SOGGA predicts that Nb3B2 (space group P4/mbm) has a density of states N(E) averaged over approximately EF ± 0.4 eV of 0.304 states/eV per atom.